Crystal  Symmetry  Case  Method  Result  experiment
Nb6AlAs  Pm-3  -  r²SCAN  volume 17.1 Å^3/atom  -
LiBe2GaO4  I-42m  -  r²SCAN  volume 8.5 Å^3/atom  -
Sr2AlRhO6  #186  -  r²SCAN  width of the spectral range with hyperbolic behavior 0.03 eV; C* (CIE L*C*h) 11; color coordinate L* 35; a* 9; CIELAB b* -6; solar absorption efficiency of a flat surface 78 %  -
Sn2GeTe3  #156  temperature: 600, bands: hse06, carriers: electrons, doping: 19  AMSET without the carriers' screening of phonons (r2SCAN's bands fitted to HSE06's, with spin-orbit coupling)  1/τ_POP (electrons, pure crystal, 600 K) 39.5 per ps; n-type Seebeck coefficient S (10¹⁹ cm⁻³, 600 K, AMSET) -312 μV K⁻¹  -
Rb2Nb3W3O14F4  #25  -  r²SCAN  lowest plasma energy Ep over electric-field directions 0.42 eV; intermediate-to-maximum principal plasma frequency ratio 0.51; solar absorption efficiency of a flat surface 68 %; luminous transmittance in daylight (10 nm film) 84 %; Q_LSP (−ε′/ε″) at 633 nm 0.00; spectral reflectance at 633 nm 14 %  -
Zr3TeSe2  P-62m  -  r²SCAN  elastic shear modulus 69 GPa; E 173 GPa  -
La3Cu3Bi4  #220  temperature: 900, bands: hse06, carriers: holes, doping: 19  strained cells' stresses (r2SCAN)  longitudinal elastic stiffness given to AMSET 126 GPa  -
LiBiS2  #166  -  r²SCAN  elastic shear modulus 26 GPa; E 67 GPa  -
CuGaTeSe  #9  -  r2SCAN+rVV10  E_form -0.43 eV per atom  -
Ca2CuZn2AsP2  #186  wavelength: 248  HSE  refractive index n at 248 nm from the HSE06 band structure 2.39; Δn at 248 nm (HSE06 bands) 0.315  -
Cs2Te2S  Pnma  -  r2SCAN+rVV10  magnetization M 0.00 μ_B/atom  -
GaSiSe3  R-3  -  G0W0 with spin-orbit coupling  theoretical band gap 1.58 eV  -
CuAu-type InGaAs2  -  temperature: 300  Boltzmann equation in PET-MAD, on a structure that the potential relaxed and DFT didn't  wave-like tunneling fraction of κL at 300 K from the Boltzmann transport equation with a machine learning potential 0.24 %; Γ_4ph/Γ_total of heat-carrying modes (300 K, BTE, ML potential) 11.1 %; phonon mean free path at 50% cumulative lattice thermal conductivity at 300 K (BTE, machine-learning potential) 193.5 nm; lattice thermal conductivity κa at 300 K (Boltzmann transport, ML potential) 20.18 W/mK; κ_lat along the b axis at 300 K from the phonon Boltzmann equation with a machine-learned potential 20.18 W/mK; MLIP-based BTE lattice thermal conductivity along c at 300 K 17.99 W/mK  In0.5Ga0.5As (alloy, F-43m): thermal conductivity = 0.05 W/(cm K) (polycrystal, lattice part, minimum of the alloy series)
Ca2Cu9Au  #47  (010) slab  r²SCAN  specific surface energy 1.11 J/m²  -
TaW2  #165  -  r²SCAN  volumetric mass density 18.06 g/cm³; E_compound − E_competing phases 186 meV per atom; energy of cohesion 7.90 eV per atom; density of states at the Fermi level 0.77 per eV per atom  -
Ba3MgTe2S3  #4  -  r2SCAN+rVV10  E_form -1.80 eV per atom  -
MgAl2SiAs4  #121  temperature: 300  r²SCAN  c-axis phonon thermal conductivity κph at T = 300 K (Boltzmann transport equation, r²SCAN meta-GGA) 37.19 W/mK  -
Ag2ZnSiO4  #82  -  r²SCAN  elastic shear modulus 15 GPa; E 43 GPa  -
BiSb3  #160  -  r²SCAN  compression modulus 32 GPa  -
GaAl4As5  #4  temperature: 300  Boltzmann equation in r2SCAN  mean phonon thermal conductivity at 300 K calculated with the r2SCAN functional 38.4 W/mK; smallest principal value of the lattice thermal conductivity tensor at 300 K from the Boltzmann transport equation with r²SCAN 36.47 W/mK; r2SCAN Boltzmann-transport lattice thermal conductivity anisotropy (highest/lowest direction) at 300 K 1.11; r2SCAN Boltzmann-equation mean phonon linewidth relative to frequency at 300 K 0.30 %; r2SCAN BTE coherent share of κ_lat at 300 K 1.00 %  -
InGaO2  #166  -  r²SCAN  E_form -1.63 eV per atom  -
ZrW2O8  #15  -  vdW-DF3-opt2  magnetization M 0.00 μ_B/atom  -
Y6Bi5Te7  #25  -  r2SCAN+rVV10  volume 29.4 Å^3/atom  -
2H-CuAlO2  #194  -  DD-r2SCANH with spin-orbit coupling  theoretical band gap 3.96 eV  -